First-principles data

* aqueous cleavage of the Hf-O bond of Hf(OH)3-OAl(OH)2(H2O) (a cluster model of doped or mixed HfO2) by HF2⁻, 3 added explicit waters, c(etchant) = 1 mol/L, via initial addition of the new group to the metal: LC-ωPBE-D3(BJ)/SMD//B3LYP-D4 (remark: this method missed its lab check; the change with temperature is unreliable; the metal has fewer neighbors than in many solids, so may react far more easily than its film; the metal may hold too few waters; ωB97M-V's barriers on metals are below measured ones; forms with a further bridge, which can be much lower, were left out) per-bond log10 TST rate (rate in s⁻¹) for 1 M etchant at T = 80 °C 4.1
* gas-phase dissociative ionization e⁻ + BH2(tBu) → BH2⁺ + tBu + 2 e⁻: r2SCAN-D4//ωB97X-D3(BJ) (remark: not checked against measurements) thermochemical threshold at 0 K 12.23 eV
* alpha-alumina (space group R-3c), Rh replacing Al, N_defect = 1E+20 cm-3, zero defect charge: r2SCAN + T-matrix and Boltzmann transport (remark: this method missed its lab check) mean phonon relaxation rate due to defect scattering at 2 THz 0.82 ns⁻¹, mean phonon relaxation rate due to defect scattering at 3 THz 5.0 ns⁻¹, mean phonon relaxation rate due to defect scattering at 4 THz 21 ns⁻¹, mean phonon relaxation rate due to defect scattering at 6 THz 150 ns⁻¹, mean phonon relaxation rate due to defect scattering at 8 THz 110 ns⁻¹, mean phonon relaxation rate due to defect scattering at 12 THz 95 ns⁻¹
* a-TiO2 (4.1 OH/nm²), reaction Ru(tmm)(CO)3 → Ru(tmm)(CO)2* + CO (Ru(tmm)(CO)3 = tricarbonyl(trimethylenemethane)ruthenium) at a full inhibitor layer of acetylacetone (enol) (bound by Hacac + OH* → C5H7O2* + H2O; 2.0 per nm²), surface cell area 1.46 nm²: r2SCAN+rVV10 (remark: not checked against measurements; an unconfirmed saddle; one patch of a glass that a learned potential made) transition-state level, with the zero of energy at the separated reactants 1.28 eV, reaction barrier from the adsorbed state 2.12 eV, ΔE_TS = E_TS(with inhibitor) − E_TS(without inhibitor), best site on each surface 0.30 eV
* the aqueous cleavage of the Si-O bond of SiF2-O in the ring SiF2O(SiH2O)4 (a cluster model of SiO2) by acid hydrolysis with H3O⁺, 3 further explicit waters, etchant at 1 mol/L, associative path: PBE0-D3(BJ)/SMD//B3LYP-D4 (remark: this method missed its lab check; probably too high, as the hydronium must stay beside the bond) activation free energy at 25 °C (largest rise from the reactants or any earlier minimum) 76.6 kJ mol⁻¹, per-bond log10 TST rate (rate in s⁻¹) for 1 M etchant at T = 25 °C -0.6
* wurtzite AlN with Ca on 4.17% of the cation sites and Ta on 2.08% of the cation sites, stress-free, one quasi-random Al45Ca2TaN48 cell: r2SCAN (remark: the same calculation in r2SCAN+rVV10 missed its lab check) kt2 (electromechanical coupling) 7.6 %
* hydroxylated (-111) surface of monoclinic HfO2 with 2.3 terminal and 2.3 bridging OH groups per nm², surface Hf atom (bonded to 7 O; 1.9 Å below the surface's top heavy atom; one of 3 alike): r2SCAN ΔSCF on r2SCAN+rVV10 geometries (remark: its lab check passed, but had no case like this; less sure for a transition metal in a compound) XPS chemical shift of Hf 4f7/2 from the substrate component -0.05 eV, initial-state contribution to the Hf 4f7/2 core-level shift relative to the substrate peak -0.22 eV, Hf 4f7/2 core-level shift from the substrate line (final-state part only) 0.17 eV
* yttrium and tantalum co-doped Hf0.5Zr0.5O2, monoclinic P21/c polymorph, 6.25% and 6.25% of cation sites respectively, in-plane lattice fixed to the polar phase's (001) plane at -2% biaxial strain, most stable orientation of this phase, one Hf14Zr14Y2Ta2O64 special quasirandom structure: r2SCAN+rVV10 Y effective coordination number 6.7, average first-shell bond length of Y 2.225 Å, Hf effective coordination number 6.6, average first-shell bond length of Hf 2.109 Å, Zr effective coordination number 6.6, average first-shell bond length of Zr 2.122 Å
* the gas-phase ion-pair formation e⁻ + AcOtBu → (CH3)3COCO⁺ (as loosely held pieces) + CH3⁻ + e⁻, parent molecule: tert-butyl acetate: B2GP-PLYP-D3(BJ)//ωB97X-D3(BJ) (remark: not checked against measurements) thermochemical threshold at 0 K 9.47 eV
* isolated neutral Os–Pt atom pair, lowest electronic state found, unrestricted calculation: scalar-relativistic r2SCAN difference between the numbers of majority- and minority-spin electrons at 0.45 Å 0.00, difference between the numbers of majority- and minority-spin electrons at 0.5 Å 2, difference between the numbers of majority- and minority-spin electrons at 0.6 Å 2, difference between the numbers of majority- and minority-spin electrons at 0.7 Å 4, difference between the numbers of majority- and minority-spin electrons at 0.8 Å 4, difference between the numbers of majority- and minority-spin electrons at 0.9 Å 4
* cubic hafnium nitride (space group Fm-3m), vacancy-assisted Li migration, Hf-site substitutional–vacancy pair, vacancy also on the Hf site: r2SCAN net atomic charge of Li from Bader analysis, lowest-energy state 0.89 e, μ(Li) in the lowest-energy state 0.0 Bohr magnetons, defect-induced volume change upon relaxation, lowest-energy state -5.8 Å3, closest Li-N contact in the lowest-energy structure 2.27 Å
* 4H-silicon carbide (space group P63mc), In replacing C, 4H structure, defect on C_h with net charge +2 and 3 unpaired electrons, carrier scattering not included, 1e20 defects per cm³, mean over crystal directions: HSE06 (partly with r2SCAN force constants) + T-matrix and Boltzmann transport (remark: the same calculation in r2SCAN missed its lab check on dopants that give free carriers; the defect's scattering is probably a little low; leaves out scattering by the defect's spin or reorientation; from a small supercell, whose images affect the defect strongly) κ_L (300 K, boundary MFP 20 nm) 24.2 W m-1 K-1, κ_L (300 K, boundary MFP 100 nm) 50.8 W m-1 K-1, κ_L (300 K, boundary MFP 1000 nm) 84.1 W m-1 K-1
* tantalum atom replacing nickel at the Σ3 [1-10](112) symmetric tilt grain boundary in NiAl of CsCl type, one segregated atom for every 0.80 nm² of boundary: PBEsol (remark: not checked against measurements) E_seg,min (from a substitutional site in bulk NiAl, negative if bound) -0.89 eV
* gaseous Si(vinyl)F3⁺, doublet, cation of: trifluoro(vinyl)silane: ωB97X-D3(BJ) distance from central Si to ligand C 1.926 Å, distance from central Si to ligand F 1.554 Å, angle C-Si-F 105 °, F-Si-F bond angle (min.) 113 °, widest F–Si–F angle 114 °
* gaseous ReO, name: rhenium monoxide: PBE0-D3(BJ)//ωB97X-D3(BJ) (remark: the doublet is spin-contaminated, so the true gap may differ much; a ground state's spin is unsure; lacks the spin-orbit correction) E_elec(S = 1/2) − E_elec(S = 3/2) 0.08 eV
* Si(100)-(2×1), with one H on each dimer atom, reaction BuSH → SBu* + H* (by S-H scission, opening one of the surface's Si-Si bonds; BuSH = butanethiol), 1.18 nm² cell: rev-vdW-DF2//r2SCAN+rVV10 (remark: r2SCAN+rVV10 missed its lab check on barriers) reaction barrier from the adsorbed state 1.31 eV, transition-state level, with the zero of energy at the separated reactants 0.92 eV